Calculated properties

## tetragonal Zr-Pt-In compound ZrPt6In (P4/mmm, tetragonal)
r²SCAN results
shortest Pt–Pt distance: 2.82 angstrom
first-neighbor distance r(Zr–Pt): 2.82 angstrom
first-neighbor distance r(Pt–In): 2.84 angstrom

## monoclinic strontium gallium germanide Sr2GaGe (P21/m, monoclinic)
r²SCAN results
first-neighbor distance r(Ga–Ge): 2.64 angstrom
first-neighbor distance r(Sr–Ge): 3.30 angstrom

## Ni3Pt7 (C2/m)
r²SCAN results
first-neighbor distance r(Ni–Pt): 2.61 angstrom

## rhombohedral La6SeBr8 (R-3, rhombohedral)
r²SCAN+rVV10 results
first-neighbor distance r(La–Se): 2.93 angstrom
first-neighbor distance r(La–Br): 3.00 angstrom

## hexagonal niobium ruthenium germanide NbRuGe (P-62m, hexagonal)
r²SCAN results
first-neighbor distance r(Ru–Ge): 2.49 angstrom
first-neighbor distance r(Nb–Ge): 2.72 angstrom

## orthorhombic Sr-In-Ga compound Sr3In9Ga2 (Immm, orthorhombic)
r²SCAN results
first-neighbor distance r(In–Ga): 2.86 angstrom
shortest In–In distance: 2.90 angstrom
first-neighbor distance r(Sr–Ga): 3.34 angstrom
first-neighbor distance r(Sr–In): 3.53 angstrom

## orthorhombic cobalt uranium sulfide CoUS3 (Pnma, orthorhombic)
r²SCAN results
first-neighbor distance r(Co–S): 2.31 angstrom
first-neighbor distance r(U–S): 2.69 angstrom

## cubic mercury manganese telluride Hg3MnTe4 (P-43m, cubic)
r²SCAN+rVV10 results
first-neighbor distance r(Mn–Te): 2.72 angstrom
first-neighbor distance r(Hg–Te): 2.83 angstrom

## monoclinic strontium tin bromide SrSnBr4 (C2/m, monoclinic)
r²SCAN+rVV10 results
first-neighbor distance r(Sn–Br): 2.98 angstrom
first-neighbor distance r(Sr–Br): 3.03 angstrom

## orthorhombic Sr-In compound SrIn3 (Pmmn, orthorhombic)
r²SCAN results
shortest In–In distance: 3.10 angstrom
first-neighbor distance r(Sr–In): 3.47 angstrom

## Hf6MoIr5 (Cmmm)
r²SCAN results
first-neighbor distance r(Hf–Ir): 2.82 angstrom
first-neighbor distance r(Hf–Mo): 2.83 angstrom

## ScNi2SiH (Cmcm)
r²SCAN results
first-neighbor distance r(Ni–H): 1.61 angstrom
first-neighbor distance r(Ni–Si): 2.28 angstrom
first-neighbor distance r(Sc–H): 2.50 angstrom

## TiTa3W4 (Immm)
r²SCAN results
shortest W–W distance: 2.74 angstrom
first-neighbor distance r(Ta–W): 2.76 angstrom
shortest Ta–Ta distance: 2.80 angstrom
first-neighbor distance r(Ti–Ta): 2.81 angstrom

## SrCaZnSbAs (Cmc21)
r²SCAN+rVV10 results
first-neighbor distance r(Zn–As): 2.57 angstrom
first-neighbor distance r(Zn–Sb): 2.83 angstrom
first-neighbor distance r(Ca–As): 2.94 angstrom
first-neighbor distance r(Sr–As): 3.03 angstrom

## CsHSeO4 (P21/c)
r²SCAN results
first-neighbor distance r(H–O): 1.01 angstrom
first-neighbor distance r(Se–O): 1.62 angstrom
first-neighbor distance r(Cs–O): 3.10 angstrom

## monoclinic Sc-Hf compound Sc2Hf (C2/m, monoclinic)
r²SCAN results
shortest Hf–Hf distance: 3.06 angstrom
shortest Sc–Sc distance: 3.07 angstrom
first-neighbor distance r(Sc–Hf): 3.11 angstrom

## orthorhombic Rb5(HF2)F4·2H2O (Pccn, orthorhombic)
r²SCAN results
first-neighbor distance r(O–H): 0.99 angstrom
first-neighbor distance r(H–F): 1.14 angstrom
first-neighbor distance r(Rb–F): 2.73 angstrom

## tetragonal V-Mo-Cr compound V4Mo3Cr (P4/mmm, tetragonal)
r²SCAN results
first-neighbor distance r(V–Cr): 2.59 angstrom
first-neighbor distance r(V–Mo): 2.64 angstrom

## monoclinic Y-Ni-Ir compound Y2NiIr (P21/m, monoclinic)
r²SCAN results
first-neighbor distance r(Ni–Ir): 2.53 angstrom
first-neighbor distance r(Y–Ir): 2.88 angstrom

## tetragonal silver titanium sulfide Ag4TiS5 (I4, tetragonal)
r²SCAN results
first-neighbor distance r(Ti–S): 2.28 angstrom
first-neighbor distance r(Ag–S): 2.54 angstrom

## monoclinic calcium hafnium titanium phosphide Ca2HfTiP4 (P2/m, monoclinic)
r²SCAN results
first-neighbor distance r(Ti–P): 2.57 angstrom
first-neighbor distance r(Hf–P): 2.63 angstrom
first-neighbor distance r(Ca–P): 2.83 angstrom

## monoclinic potassium calcium uranium selenide K2CaUSe4 (P2/m, monoclinic)
r²SCAN+rVV10 results
first-neighbor distance r(U–Se): 2.80 angstrom
first-neighbor distance r(Ca–Se): 2.95 angstrom
first-neighbor distance r(K–Se): 3.23 angstrom

## rhombohedral cesium lead cobalt chloride CsPbCo2Cl8 (R-3, rhombohedral)
r²SCAN+U+rVV10 results
first-neighbor distance r(Co–Cl): 2.20 angstrom
first-neighbor distance r(Pb–Cl): 2.78 angstrom
first-neighbor distance r(Cs–Cl): 3.63 angstrom

## hexagonal HfZrCSb (P63mc, hexagonal)
r²SCAN results
first-neighbor distance r(Hf–C): 2.30 angstrom
first-neighbor distance r(Zr–C): 2.35 angstrom
first-neighbor distance r(Hf–Sb): 2.99 angstrom